[r2SCAN+rVV10] free-standing (001) slab of polar orthorhombic (Pca21) Hf₀.₅Zr₀.₅O₂ with 6 cation layers, polar axis along c, alternating Hf and Zr planes, clean surfaces labeled by the as-cut polarization (remark: not checked against measurements; the film left that phase as it relaxed, and what it became depends on the search): mean bond length of O bound to 2 cations (at the polarization's negative face) = 2.03 Å, mean Bader charge of O bound to 2 cations (at the polarization's negative face) = -1.28 e, mean bond length of O bound to 3 cations (at the polarization's negative face) = 2.06 Å, mean Bader charge of O bound to 3 cations (at the polarization's negative face) = -1.29 e, mean bond length of O bound to 4 cations (at the polarization's negative face) = 2.24 Å, mean Bader charge of O bound to 4 cations (at the polarization's negative face) = -1.36 e
[r2SCAN+rVV10] free-standing (011) slab of polar orthorhombic (Pca21) HfO₂ with 6 cation layers, polar axis: c, supercell: 1×2, negative-to-positive face transfer: 1 O²⁻ per 74 Å² (remark: not checked against measurements): mean bond length of O bound to 2 cations (at the polarization's positive face) = 2.00 Å, mean Bader charge of O bound to 2 cations (at the polarization's positive face) = -1.29 e, mean bond length of O bound to 3 cations (at the polarization's positive face) = 2.12 Å, mean Bader charge of O bound to 3 cations (at the polarization's positive face) = -1.31 e
[r2SCAN+rVV10] free-standing ZrO₂ slab (parent phase: tetragonal P42/nmc, orientation: (100), cation layers: 8), Miller indices refer to a 3.6 × 3.6 × 5.2 Å cell, 1×2 supercell, clean surfaces (remark: not checked against measurements; it may have no barrier to the lower form; only metastable): mean bond length of O bound to 2 cations (at the face with the lower vacuum level) = 2.04 Å, mean Bader charge of O bound to 2 cations (at the face with the lower vacuum level) = -1.25 e, mean bond length of O bound to 3 cations (at the face with the lower vacuum level) = 2.16 Å, mean Bader charge of O bound to 3 cations (at the face with the lower vacuum level) = -1.32 e